LC-ωPBE-D3(BJ)/SMD//B3LYP-D4 predicts that the aqueous oxidation of the Ge-H bond of GeH2(SiH3)-H (a SiGe cluster model) by H2O2 with NH3 (concerted oxidation pathway, 3 extra explicit waters, 1 mol L⁻¹ pre-associated etchant) (remark: this method missed its lab check; the change with temperature is unreliable; B3LYP-D4 and ωB97M-V disagree, so the saddle may be misplaced; ωB97M-V's barriers for Ge and SiGe are far above those from measured etch rates) has a lg(k/s⁻¹) per bond from Eyring theory at 80 °C and c(preassociated etchant) = 1 mol/L of -15.3.
r²SCAN-D4/SMD//B3LYP-D4 gives the aqueous cleavage of the Si-C bond of SiF3-CH2F (a cluster model of a low-k film, as made or after a plasma) by HF (plus 3 explicit H2O, etchant conc. 1 M, proceeding associatively) (remark: this method missed its lab check; the change with temperature is unreliable) a log10 of the Eyring rate constant per bond (s⁻¹) at 80 °C and 1 M etchant of -4.7.
r²SCAN-D4/SMD//B3LYP-D4 predicts that H3O⁺-assisted hydrolysis of NbO(OH)2–ONbO(OH)2 (a cluster mimicking Nb2O5) at the Nb–O bond in water (with 3 extra water molecules treated explicitly, 1 mol L⁻¹ etchant, via hydrolysis) (remark: this method missed its lab check; the change with temperature is unreliable; the metal has fewer neighbors than in many solids, so may react far more easily than its film; the metal may hold too few waters; ωB97M-V's barriers on metals are below measured ones; forms with a further bridge, which can be much lower, were left out) has a log10 of the Eyring rate constant per bond (s⁻¹) at 80 °C and 1 M etchant of 8.6 and a log10 of the Eyring rate constant per bond (s⁻¹) at 160 °C and 1 M etchant of 8.5.
LC-ωPBE-D3(BJ)/SMD//B3LYP-D4 predicts that the aqueous cleavage of the Si-O bond of Si(OSiH3)2(O⁻)-OSiH3 (a cluster model of SiO2 in an alkali) by HF with H3O⁺ (reactants plus 3 explicit H2O, preformed etchant complex conc. 1 M, associative mechanism) (remark: this method missed its lab check; the change with temperature is unreliable) has a lg(k/s⁻¹) per bond from Eyring theory at 80 °C and c(preassociated etchant) = 1 mol/L of 5.9.
r²SCAN-D4/SMD//B3LYP-D4 gives the aqueous cleavage of the Ge-O bond of GeH(GeH3)2-OH (a cluster model of germanium) by acid hydrolysis with H3O⁺ (3 further explicit waters, etchant at 1 mol/L, associative path) (remark: this method missed its lab check; the change with temperature is unreliable; rough, as its top isn't a saddle) a log10 of the Eyring rate constant per bond (s⁻¹) at 80 °C and 1 M etchant of 6.8 and a log10 of the Eyring rate constant per bond (s⁻¹) at 160 °C and 1 M etchant of 6.3.
ωB97M-V/C-PCM//B3LYP-D4 predicts that Ge-Ge bond cleavage in GeH(GeH3)2-GeH3 (a cluster model of germanium) by NH2O⁻ in aqueous solution (with 3 extra water molecules treated explicitly, 1 mol L⁻¹ etchant, direct pathway involving no adduct) (remark: this method missed its lab check; the change with temperature is unreliable; ωB97M-V's barriers for Ge and SiGe are far above those from measured etch rates) has a log10 of the Eyring rate constant per bond (s⁻¹) at 80 °C and 1 M etchant of -7.5.
LC-ωPBE-D3(BJ)/SMD//B3LYP-D4 gives the aqueous cleavage of the Ti-O bond of Ti(OH)2F-OTi(OH)3 (a cluster model of TiO2) by HF2⁻ (3 further explicit waters, etchant at 1 mol/L, a path on which the metal first binds the new group) (remark: this method missed its lab check; the change with temperature is unreliable; the metal has fewer neighbors than in many solids, so may react far more easily than its film; the metal may hold too few waters; ωB97M-V's barriers on metals are below measured ones; forms with a further bridge, which can be much lower, were left out) a log10 of the Eyring rate constant per bond (s⁻¹) at 80 °C and 1 M etchant of 5.2.
ωB97M-V/SMD//B3LYP-D4 predicts that the splitting of Al(OH)2(H2O)-NHAl(OH)2(H2O) (model cluster for AlN) at its Al–N bond by the HF2⁻ anion together with the NH4⁺ cation in aqueous medium (with 3 extra waters treated explicitly, 1 mol L⁻¹ preassembled etchant, metal first coordinates the incoming group) (remark: this method missed its lab check; the change with temperature is unreliable; the metal has fewer neighbors than in many solids, so may react far more easily than its film; the metal may hold too few waters; ωB97M-V's barriers on metals are below measured ones; forms with a further bridge, which can be much lower, were left out) has a lg(k/s⁻¹) per bond from Eyring theory at 80 °C and c(preassociated etchant) = 1 mol/L of 6.3.
PBE0-D3(BJ)/SMD//B3LYP-D4 predicts that Al-O bond breaking by H2O in the water-solvated AlCl2(H2O)-OAl(OH)2(H2O) cluster model of Al2O3 (microsolvated by 3 additional waters, hydrolysis in pure water) (remark: this method missed its lab check; the change with temperature is unreliable; the metal has fewer neighbors than in many solids, so may react far more easily than its film; the metal may hold too few waters; ωB97M-V's barriers on metals are below measured ones; forms with a further bridge, which can be much lower, were left out) has a log10 of the pseudo-first-order Eyring rate constant per bond in s⁻¹ at 80 °C in pure water of 4.9 and a log10 of the pseudo-first-order Eyring rate constant per bond in s⁻¹ at 160 °C in pure water of 6.4.
LC-ωPBE-D3(BJ)/SMD//B3LYP-D4 predicts that the splitting of the Hf–N bond of Hf(OH)3-NHHf(OH)3 (a molecular model of the oxidised surface of hafnium nitride) on reaction with H3PO4 in water (3 additional explicit water molecules, 1 M etchant, pathway in which the metal first binds the incoming group) (remark: this method missed its lab check; the change with temperature is unreliable; another path, with a much lower barrier, may be taken instead; rough, as its top isn't a saddle; the metal has fewer neighbors than in many solids, so may react far more easily than its film; the metal may hold too few waters; ωB97M-V's barriers on metals are below measured ones; forms with a further bridge, which can be much lower, were left out) has a log10 of the Eyring rate constant per bond (s⁻¹) at 80 °C and 1 M etchant of 3.1 and a log10 of the Eyring rate constant per bond (s⁻¹) at 160 °C and 1 M etchant of 5.2.
ωB97M-V/C-PCM//B3LYP-D4 predicts that NH3-assisted hydrolysis of the Ge–Ge bond in the germanium cluster model GeH(GeH3)2-GeH3 in aqueous solution (with 3 extra water molecules treated explicitly, 1 mol L⁻¹ etchant, direct pathway involving no adduct) (remark: this method missed its lab check; the change with temperature is unreliable; ωB97M-V's barriers for Ge and SiGe are far above those from measured etch rates) has a log10 of the Eyring rate constant per bond (s⁻¹) at 80 °C and 1 M etchant of -10.8.
ωB97M-V/C-PCM//B3LYP-D4 gives the reaction of the OH⁻ anion with SiF3–OSiF3 (model compound for SiO2) that cleaves the Si–O linkage in water (plus 3 explicit H2O, etchant conc. 1 M, proceeding associatively) (remark: this method missed its lab check) a log10 of the Eyring rate constant per bond (s⁻¹) at 25 °C and 1 M etchant of 4.8.
LC-ωPBE-D3(BJ)/SMD//B3LYP-D4 predicts that the GeH2(GeH3)-GeH3 + H2O2 reaction in water (Ge–Ge bond oxidation, Ge cluster model) (concerted oxidation with 3 additional explicit waters, etchant concentration 1 mol L⁻¹) (remark: this method missed its lab check; ωB97M-V's barriers for Ge and SiGe are far above those from measured etch rates) has a log10 of the Eyring rate constant per bond (s⁻¹) at 25 °C and 1 M etchant of -22.6.
PBE0-D3(BJ)/SMD//B3LYP-D4 predicts that aqueous H2O2/F⁻ oxidation of the Si-Ge bond in a SiH3-GeH3 cluster representing SiGe (microsolvated by 3 additional waters, 1 M etchant with its components preassociated, oxidation via a stepwise route) (remark: this method missed its lab check; the change with temperature is unreliable; ωB97M-V's barriers for Ge and SiGe are far above those from measured etch rates) has a lg(k/s⁻¹) per bond from Eyring theory at 80 °C and c(preassociated etchant) = 1 mol/L of -1.9.
PBE0-D3(BJ)/SMD//B3LYP-D4 gives the aqueous cleavage of the Si-Si bond of SiH2F-SiH3 (a cluster model of silicon) by HF with H3O⁺ (3 further explicit waters, etchant at 1 mol/L, its parts already together, associative path) (remark: this method missed its lab check; the change with temperature is unreliable) a lg(k/s⁻¹) per bond from Eyring theory at 80 °C and c(preassociated etchant) = 1 mol/L of -6.3.
PBE0-D3(BJ)/SMD//B3LYP-D4 predicts that NH4⁺-assisted cleavage by F⁻ of the Si–O bond in a Si(OSiH3)3-OH cluster representing SiO2 in water (reactants plus 3 explicit H2O, preformed etchant complex conc. 1 M, associative mechanism) (remark: this method missed its lab check; the change with temperature is unreliable) has a lg(k/s⁻¹) per bond from Eyring theory at 80 °C and c(preassociated etchant) = 1 mol/L of 1.7.
r²SCAN-D4/SMD//B3LYP-D4 gives the aqueous cleavage of the Ga-O bond of Ga(OH)2(H2O)-OIn(OH)2(H2O) (a cluster model of an oxide of In, Ga, Zn or Sn, such as IGZO or ITO) by HF with H3O⁺ (with 3 extra waters treated explicitly, 1 mol L⁻¹ preassembled etchant, metal first coordinates the incoming group) (remark: this method missed its lab check; the change with temperature is unreliable; the metal has fewer neighbors than in many solids, so may react far more easily than its film; the metal may hold too few waters; ωB97M-V's barriers on metals are below measured ones; forms with a further bridge, which can be much lower, were left out) a lg(k/s⁻¹) per bond from Eyring theory at 80 °C and c(preassociated etchant) = 1 mol/L of 8.3.
r²SCAN-D4/SMD//B3LYP-D4 gives H3O⁺-assisted hydrolysis of In(OH)2(H2O)–AsH2 (a cluster mimicking InAs) at the In–As bond in water (with 3 extra water molecules treated explicitly, 1 mol L⁻¹ etchant, via hydrolysis) (remark: this method missed its lab check; the change with temperature is unreliable; the metal has fewer neighbors than in many solids, so may react far more easily than its film; the metal may hold too few waters; ωB97M-V's barriers on metals are below measured ones) a log10 of the Eyring rate constant per bond (s⁻¹) at 80 °C and 1 M etchant of -0.1 and a log10 of the Eyring rate constant per bond (s⁻¹) at 160 °C and 1 M etchant of 2.3.
ωB97M-V/C-PCM//B3LYP-D4 predicts that Ge-Ge bond cleavage in Ge(GeH3)2(OH)-GeH3 (a cluster model of germanium) by NH2O⁻ in aqueous solution (plus 3 explicit H2O, etchant conc. 1 M, proceeding associatively) (remark: this method missed its lab check; the change with temperature is unreliable; ωB97M-V's barriers for Ge and SiGe are far above those from measured etch rates) has a log10 of the Eyring rate constant per bond (s⁻¹) at 80 °C and 1 M etchant of 1.6.
DLPNO-CCSD(T)/CBS//B3LYP-D4 plus ωB97M-V/SMD solvation predicts that aqueous H2O2 oxidation of Si(OH)F2-CH2SiH3 at its Si-C bond (cluster model of SiC or SiCO) (reactants plus 3 explicit H2O, etchant conc. 1 M, multistep oxidative route) (remark: this method missed its lab check; the change with temperature is unreliable) has a log10 of the Eyring rate constant per bond (s⁻¹) at 80 °C and 1 M etchant of -8.3.
r²SCAN-D4/SMD//B3LYP-D4 gives hydrolytic Si–O scission aided by H3PO4(aq) in the Si(CH3)3-OH cluster representing a low-k SiCOH dielectric (plus 3 explicit H2O, etchant conc. 1 M, proceeding associatively) (remark: this method missed its lab check; the change with temperature is unreliable) a log10 of the Eyring rate constant per bond (s⁻¹) at 80 °C and 1 M etchant of -0.3 and a log10 of the Eyring rate constant per bond (s⁻¹) at 160 °C and 1 M etchant of 0.4.
LC-ωPBE-D3(BJ)/SMD//B3LYP-D4 gives the aqueous cleavage of the W-O bond of WO2(OH)-OWO2OH (a cluster model of WO3) by HF2⁻ with NH4⁺ (3 further explicit waters, etchant at 1 mol/L, its parts already together, a path on which the metal first binds the new group) (remark: this method missed its lab check; the vibrations don't confirm a saddle; the metal has fewer neighbors than in many solids, so may react far more easily than its film; the metal may hold too few waters; ωB97M-V's barriers on metals are below measured ones; forms with a further bridge, which can be much lower, were left out) a lg(k/s⁻¹) per bond from Eyring theory at 25 °C and c(preassociated etchant) = 1 mol/L of 3.5.
r²SCAN-D4/SMD//B3LYP-D4 gives the aqueous cleavage of the Si-N bond of Si(OH)3-NHSiH3 (a cluster model of silicon nitride) by HF2⁻ (2 further explicit waters, etchant at 1 mol/L, associative path) (remark: this method missed its lab check; the change with temperature is unreliable; ωB97M-V's Si-N barriers are far below those from measured etch rates) a log10 of the Eyring rate constant per bond (s⁻¹) at 80 °C and 1 M etchant of 5.0.
LC-ωPBE-D3(BJ)/SMD//B3LYP-D4 gives the aqueous Hf(OH)3-OHf(OH)3 + HF + H3O⁺ reaction (Hf–O cleavage, HfO2 cluster model) (with 3 extra waters treated explicitly, 1 mol L⁻¹ preassembled etchant, metal first coordinates the incoming group) (remark: this method missed its lab check; the change with temperature is unreliable; the metal has fewer neighbors than in many solids, so may react far more easily than its film; the metal may hold too few waters; ωB97M-V's barriers on metals are below measured ones; forms with a further bridge, which can be much lower, were left out) a lg(k/s⁻¹) per bond from Eyring theory at 80 °C and c(preassociated etchant) = 1 mol/L of 4.6.